Calculated properties

We ran r2SCAN on the (110) surface of Ta3P [P42/n] and found that its surface energy is 2.23 J/m2. When the Rb6As2TeSe3S4 (011) surface [#2] is calculated with r2SCAN, the surface energy is 0.19 J/m2.